Computed values

When F substituting for N in cubic BN (defect charge +1, spin moment 1 μB, 1×10²⁰ defects per cm³, phonon-electron scattering not included) is calculated with r2SCAN + T-matrix and Boltzmann transport (remark: this method missed its lab check on dopants that give free carriers; leaves out scattering by the defect's spin or reorientation; rough, as an atom is too loosely held to be harmonic), the lattice thermal conductivity at 300 K (with only the defect's mass change) is 764 W/(m K).
When a surface Mo atom (bonded to H and 10 Mo, and to Si of the adsorbate; 0.1 Å above the adsorbate-free surface's top heavy atom; one of 5 alike) beside reacted trisilylamine (split into H7NSi3 (on Mo) and 2 × H (on Mo)) on pristine molybdenum (110) substrate (adsorbed at an areal density of 0.89/nm²) is calculated with PBEsol ΔSCF on r2SCAN+rVV10 geometries (remark: its lab check passed, but had no case like this; other products may be lower), the core-level Mo 3d5/2 binding energy (from the Fermi level, calibrated to one measured line) is 227.69 eV and the core-level Mo 3d5/2 binding-energy shift (relative to the substrate's own line) is -0.20 eV.
When a defect pair of Si substituting for Ge and a H interstitial defect in tetragonal GeO2 (defect charge of +1) is calculated with r²SCAN (remark: such values missed their lab check), the initial-state Ge 2p binding-energy shift from the perfect crystal (one atom 3.0 Å from the defect's centre) is 0.35 eV, the initial-state O 1s binding-energy shift from the perfect crystal (mean over 2 atoms 3.1 Å from the defect's centre) is 0.38 eV, the initial-state Ge 2p binding-energy shift from the perfect crystal (one atom 3.6 Å from the defect's centre) is 0.35 eV, the initial-state O 1s binding-energy shift from the perfect crystal (one atom 3.6 Å from the defect's centre) is 0.55 eV and the initial-state O 1s binding-energy shift from the perfect crystal (mean over 2 atoms 3.7 Å from the defect's centre) is 0.42 eV.
We ran RPBE ΔSCF on r2SCAN+rVV10 geometries on an O atom (in CO; bonded to C; one of 2 alike) of reacted W(CO)6 (split into C4O4W (on Al and Ru) and 2 × CO (on Ru)) on bare RuAl(110) (coverage 1.00 per nm²) (remark: its lab check passed, but had no case like this; other products may be lower) and found that its core-level O 1s binding energy (from the Fermi level, calibrated to one measured line) is 531.66 eV.
We ran r2SCAN+rVV10 on the reaction AsH3(g) → AsH2* + H* (dissociative adsorption; AsH2 goes to the In atom and H to the P atom) at two bonded surface atoms (bare In and bare P) on clean (110)-oriented InP surface (1.47 nm² supercell) (remark: this method missed its lab check on barriers) and found that its activation barrier (from the adsorbed state) is 1.05 eV, its transition-state energy (relative to the separated reactants) is 0.41 eV and its reverse barrier is 1.43 eV.
We ran RPBE//rev-vdW-DF2 on HCOO adsorbed on Ru(0001) precovered with 0.6 cymene per nm² (1.59 nm² cell, cymene: p-cymene) (remark: the same calculation in rev-vdW-DF2 missed its lab check on clean surfaces; the clean surface's cell may differ in width) and found that its change in adsorption energy from the clean surface (positive if weaker) is 0.05 eV.
When an isolated neutral Ca–Zn atom pair (ΔE = E_pair − ΣE_atom, lowest electronic state identified) is calculated with scalar-relativistic LDA (remark: not checked against measurements), the interaction energy (0.2 Å apart) is 11086.9 eV, the interaction energy (0.25 Å apart) is 6765.4 eV, the interaction energy (0.3 Å apart) is 4351.2 eV, the interaction energy (0.35 Å apart) is 2949.3 eV, the interaction energy (0.4 Å apart) is 2095.2 eV and the interaction energy (0.45 Å apart) is 1535.0 eV.
We ran transition-state theory on rev-vdW-DF2//r2SCAN+rVV10 on the reaction N-H* + MoO2(acac)2 → N-MoO(OH)(acac)2* (MoO2(acac)2 = bis(acetylacetonato)dioxomolybdenum) on amorphous Si3N4 with 4.3 NH2 and 4.3 NH per 100 Å² of surface (10 Pa gas pressure, 2.33 nm² cell) (remark: this method missed its lab check on sticking probabilities; its edge-sharing tetrahedra may be unusually reactive; one patch of a glass that a learned potential made; the slab has a lower form; with estimated vibrations) and found that its log10 of the rate constant of the reaction from the adsorbed state in s⁻¹ (250 °C) is 5.3.
We ran HSE06//r2SCAN+rVV10 on the reaction O(surface) + 2 HCl(g) → 2 Cl(surface) + H2O(g) on initially bare NiO(100), after replacing 5.8 O per nm² by 2 Cl each (1.38 nm² surface cell) (remark: not checked against measurements; a rebuilt layer, which a real surface needn't reach) and found that its mean reaction energy (from zero up to this coverage) is -1.21 eV and its mean reaction energy (from 2.9 per nm² up to this coverage) is -1.25 eV.
When a C atom (in a molecule with no bond to the surface; bonded to H, O and 2 C) of intact adsorbed iPrOH on silanol-terminated SiO2 (α-cristobalite, (101) face) with 4.9 single ≡Si–OH sites per nm² (adsorbed at an areal density of 0.61/nm²) is calculated with HSE06 ΔSCF on r2SCAN+rVV10 geometries (remark: its lab check passed, but had no case like this), the core-level C 1s binding energy (from the vacuum level of the adsorbate-free surface, calibrated to one measured line) is 292.57 eV.
When the zinc-blende phase of Al0.75Sc0.25N in which beryllium substitution for 12.5% of the cations is compensated by vacancies on 4.17% of the nitrogen sublattice (no applied stress, one SQS realization with cell contents Al30Sc12Be6N46) is calculated with r2SCAN+rVV10 (remark: not checked against measurements), the energy relative to the wurtzite phase is 80.6 meV per formula unit.
We ran HSE06 on r2SCAN geometries on InAs (F-43m) with 6.25% of the As atoms replaced by C (1.1×10²¹ cm⁻³) (periodically arranged neutral impurities, cell dimensions from r2SCAN+rVV10 for the undoped crystal, no spin-orbit interaction) (remark: this method missed its lab check) and found that its rise of the absorption edge (undoped host with as many holes in rigid bands) is 0.592 eV, its optical effective mass (undoped host with as many holes in rigid bands) is 0.477 m_e and its unscreened plasma energy (undoped host with as many holes in rigid bands) is 1.79 eV.